Calculated properties

| Compound | Space group | Case | Theory | Remark | Result |
|---|---|---|---|---|---|
| CN4Si2 | Aea2 | Nb substitutional on C | G0W0@r2SCAN + r2SCAN relaxation energies | less sure for a partly filled d or f shell; an unsure finite-size correction; the carriers may be the host's own; a charge may not be stable; the host's gap may be too narrow; not converged with the cell's size; not checked against measurements | (2−/3−) level relative to the valence band maximum 5.13 eV |
| pristine Ir(111) | - | ordered monolayer of the thiol C10H5F17S (R-SH → RS* + ½ H2, R = 1H,1H,2H,2H-perfluorodecyl) | rev-vdW-DF2 | this kind of calculation missed its lab check | surface coverage that minimizes the energy per molecule (out of 2.24, 2.62 and 3.14) 2.62 molecules/nm² |
| beta-Ga2O3 | C2/m | C on O's site next to interstitial Li, charge 0, spin 1/2, on the O site with 4 Ga at a mean 2.01 Å, about C1 symmetry, nucleus: Ga with 3 O at 1.82 to 1.94 Å, 1 C at 1.92 Å and 1 Li at 2.33 Å, 1.92 Å from the atom with the most spin | HSE06 | this charge is never the stable one; the sign means little, as η is near 1 | ⁶⁹Ga quadrupolar coupling constant CQ 38.8 MHz; asymmetry of the EFG tensor 0.90 |
| pristine GaN(10-10) | - | O atom (in C5HF6O2; bonded to C, and to Ga of the surface; O-C 1.38 Å, O-surface Ga 1.89 Å) of reacted hexafluoroacetylacetone (enol) (split into C5HF6O2 (on Ga and N) and H (on N)), coverage 1.01 per nm² | PBEsol ΔSCF on r2SCAN+rVV10 geometries | not checked against measurements; other products may be lower | O 1s XPS binding-energy shift relative to O bonded to C in gaseous 1,1,1,5,5,5-hexafluoro-2,4-pentanedione -3.03 eV |
| gaseous Pt(OH)(Me-amd) | - | name: (N,N'-dimethylacetamidinato)(hydroxo)platinum | ωB97M-V//ωB97X-D3(BJ) | - | ΔE for cation relaxation from the neutral equilibrium structure -0.30 eV; ΔE_relax of the anion (neutral geometry → rearranged minimum) -1.62 eV |
| gaseous Cr(CO)4(PH3)⁺ | - | cation of: tetracarbonyl(phosphine)chromium | ωB97M-V//ωB97X-D3(BJ) | a ground state's spin is unsure | multiplicity of the electronic ground state 4 |
| amorphous ternary oxide containing gallium and zinc in a mole ratio of 5 to 1 | - | O atom (neighbours Ga at 1.78 Å (which has 4 O), Zn at 1.95 Å (5 O), Zn at 1.97 Å (4 O); 3.54 Å from the defect) at an O vacancy (charge 0; the missing O was bonded to 3 Ga and 1 Zn; nearest metals Ga at 1.6 Å, Ga at 1.8 Å, Ga at 2.1 Å, Zn at 2.7 Å and Ga at 3.5 Å) | r2SCAN | not checked against measurements; a learned potential made the glass; with the core hole its sign may differ | ΔEB(O 1s, initial state) with respect to the pristine-film O average -0.82 eV; initial-state O 1s core-level binding energy shift relative to the same atom in the defect-free structure -0.38 eV |
| a-In–Ga–Zn–O with cation ratio In:Ga:Zn = 3:2:1 | - | O atom (bonded to 3 In and 1 Zn; 3.75 Å from the defect) at interstitial H (charge -1; as H on metal; nearest metals In at 1.8 Å, Zn at 2.1 Å, Ga at 2.7 Å, Zn at 3.1 Å and Ga at 3.5 Å) | HSE06 on r2SCAN geometries | such values missed their lab check; a learned potential made the glass; usually not the lowest form at this charge | ¹⁷O C_Q 2.57 MHz |
| Ag at the coincidence interface of Ru(0001) with bcc Ta(110) | - | one solute atom per 0.76 nm², matched at 6:5 surface cells, rotated by 19.5°, Ta strained by 0.2% and -1.8% | r2SCAN | not checked against measurements; an idealized interface, with no sites tried inside the Ta; the conductor would break within itself first | surface segregation energy of the solute at the Ta fracture surface relative to a substitutional site in bulk Ru (negative = favorable) -2.38 eV |
| hydrogen interstitial near the interface between orthorhombic Hf0.5Zr0.5O2(100) and amorphous Al2O3 | - | 0.1 Å into the amorphous Al2O3 from interface 1, bonded to 1 O at charge +1, bonded to 2 Al at charge -1, Fermi level at the VBM of orthorhombic Hf0.5Zr0.5O2, against H2 molecules | HSE06 | one site in one model; the H stays a proton, with its electrons on the stack's own atoms; not checked against measurements | defect formation energy E_f for q = 0 1.99 eV |
| HCHO* dissociation to CH2* + O* on F/Mo(110) with 10.7 F atoms/nm² | - | 1.12 nm² cell | RPBE//rev-vdW-DF2 | the layer has a lower arrangement that the search missed; the layer rearranges into a higher form than its reference, and a lower one may exist | ΔETS relative to the clean surface (gas-phase reference for both) 0.40 eV |
| amorphous SiO2 with 4.1 OH per nm² | - | band of the symmetric C-H stretch of CH3 bonded to O (3 modes per cell) at the reacting site after the step O-H* + Si(nPr)(OMe)3 → O-Si(OMe)3* + C3H8, 1.5 nm² cell | rev-vdW-DF2 | one small patch, and a learned potential made the glass; the product may have lower forms | mean bond length ⟨r⟩ of the stretching bonds 1.102 angstrom |
| amorphous In-Ga-Zn oxide (In:Ga:Zn = 1:4:1) | - | In atom (bonded to 4 O and 1 H; to 6 O without the defect; 1.95 Å from the defect) at an O vacancy holding one H (charge +1; as H on metal; the missing O was bonded to 1 In, 1 Ga and 1 Zn; nearest metals Ga at 1.9 Å, In at 2.2 Å, Zn at 2.2 Å, Ga at 3.4 Å and Ga at 3.6 Å) | HSE06 on r2SCAN geometries | such values missed their lab check, which had only other elements; a learned potential made the glass | indium-115 quadrupolar coupling C_Q -216 MHz |
| otherwise hydrogen-terminated Ge(001) 2x1 surface | - | reaction SiHCl3(g) → SiHCl2* + Cl* (dissociative adsorption; SiHCl2 goes to the Ge atom and Cl to the B atom) at the two atoms of one dimer (bare Ge and bare B), 2.56 nm² cell | r2SCAN+rVV10 | this method missed its lab check on barriers; its electronic state is in doubt | reverse barrier 1.37 eV |
| Rh(CH2CHCH2)(CO)2* dissociation to Rh(CH2CHCH)(CO)2* + H* on O/Rh(211) with 7.5 O atoms/nm² | - | 1.07 nm² cell | harmonic transition-state theory on RPBE//rev-vdW-DF2 | the layer rearranges into a higher form than its reference, and a lower one may exist; may be too fast, as any rise to the separated fragments isn't counted | log10(k1/s⁻¹), forward step, T = 200 °C 7.0; log10(k1/s⁻¹), forward step, T = 300 °C 8.0; log10(k1/s⁻¹), forward step, T = 400 °C 8.8; log10 of the reactive sticking coefficient at 300 °C, neglecting site blocking by the layer -10.3 |
| H3PO4-mediated In–N bond scission in the InN model cluster In(OH)2(H2O)-NH2 in water | - | 3 further explicit waters, etchant at 1 mol/L, a path on which the metal first binds the new group | ωB97M-V/C-PCM//B3LYP-D4 | this method missed its lab check; includes the metal's uptake of water; the metal may hold too few waters | complexation free energy at 25 °C (reactant complex minus separated reactants) -55.1 kJ mol⁻¹; Gibbs free energy of the first intermediate (bond intact, new non-water ligand on the metal) relative to the separated reactants at 25 °C -84.4 kJ mol⁻¹; ΔG(separated reactants → transition state 2) for forming the In–O bond at 25 °C -61.1 kJ mol⁻¹; ΔG(separated reactants → Int2) at 25 °C, with the bond still intact and a new ligand other than water on the metal -80.1 kJ mol⁻¹; ΔG‡ for In-N bond cleavage via TS3 measured from the separated reactants at 25 °C -29.5 kJ mol⁻¹ |